First-principles data

We ran HSE on O-site F complexed with O-site N in rhombohedral LaAlO3 (R-3c) (most stable configuration of each charge state) (remark: rough, as the host's stress is far from linear; not checked against measurements) and found that its formation energy change ΔE_form of the defect in charge state 0 for a -1.5% hydrostatic change in cell volume is 61 meV, its formation energy change ΔE_form of the defect in charge state 0 for a +1.5% hydrostatic change in cell volume is -62 meV, its E_form(ε_biax = +2%) − E_form(ε_biax = 0), (001) plane, q = 0 is -123 meV, its strain-induced shift in formation energy for the lowest-energy defect orientation, uniaxial stress along [100], -1% strain, q = 0 is -37 meV and its strain-induced shift in formation energy for the lowest-energy defect orientation, uniaxial stress along [100], +1% strain, q = 0 is -30 meV.
We ran HSE on N-site C complexed with Si-site Ge in β-Si3N4 (P63/m) (most stable configuration of each charge state) (remark: not checked against measurements) and found that its E_f(strained) − E_f(unstrained) for q = -1 at E_F = E_VBM, hydrostatic ΔV/V_0 = -1.5% is 185 meV, its E_f(strained) − E_f(unstrained) for q = -1 at E_F = E_VBM, hydrostatic ΔV/V_0 = +1.5% is -182 meV, its change in defect formation energy at -2% biaxial strain in the (001) plane for charge state -1, with the Fermi level at the VBM is 317 meV, its change in defect formation energy at +2% biaxial strain in the (001) plane for charge state -1, with the Fermi level at the VBM is -323 meV, its ΔE_form (-1% strain, uniaxial stress ∥ [100], q = -1, E_F at VBM, most stable orientation) is -22 meV and its ΔE_form (+1% strain, uniaxial stress ∥ [100], q = -1, E_F at VBM, most stable orientation) is -81 meV.
When Si-site Ga complexed with C-site S in 4H-SiC (P63mc) (most stable configuration of each charge state) is calculated with HSE (remark: not checked against measurements), the formation energy change ΔE_form of the defect in charge state 0 for a -1.5% hydrostatic change in cell volume is 308 meV, the formation energy change ΔE_form of the defect in charge state 0 for a +1.5% hydrostatic change in cell volume is -302 meV, the E_form(ε_biax = -2%) − E_form(ε_biax = 0), (001) plane, q = 0 is 803 meV, the E_form(ε_biax = +2%) − E_form(ε_biax = 0), (001) plane, q = 0 is -820 meV, the strain-induced shift in formation energy for the lowest-energy defect orientation, uniaxial stress along [100], -1% strain, q = 0 is 145 meV and the strain-induced shift in formation energy for the lowest-energy defect orientation, uniaxial stress along [100], +1% strain, q = 0 is -174 meV.
We ran HSE on O-site C complexed with O-site C in alpha-Al2O3 (R-3c) (most stable configuration of each charge state) (remark: not checked against measurements) and found that its E_f(strained) − E_f(unstrained) for q = +2 at E_F = E_VBM, hydrostatic ΔV/V_0 = -1.5% is 269 meV, its E_f(strained) − E_f(unstrained) for q = +2 at E_F = E_VBM, hydrostatic ΔV/V_0 = +1.5% is -271 meV, its change in defect formation energy at -2% biaxial strain in the (001) plane for charge state +2, with the Fermi level at the VBM is 738 meV, its change in defect formation energy at +2% biaxial strain in the (001) plane for charge state +2, with the Fermi level at the VBM is -362 meV, its ΔE_form (-1% strain, uniaxial stress ∥ [100], q = +2, E_F at VBM, most stable orientation) is 117 meV and its ΔE_form (+1% strain, uniaxial stress ∥ [100], q = +2, E_F at VBM, most stable orientation) is -88 meV.